Simulation summary

At the r2SCAN level, LuTiO₃ (R32, #155) shows a magnetic moment per atom of 0.00 μB/atom.
At the r2SCAN level, Ca2ZnAl3 (R-3m) shows a magnetic moment per atom of 0.00 μB/atom.
At the PBE level, B₇O₉F₃ (R3, #146) shows a magnetic moment per atom of 0.00 μB/atom.
According to r2SCAN, SnGe2P4 (I-4) has a magnetic moment per atom of 0.00 μB/atom.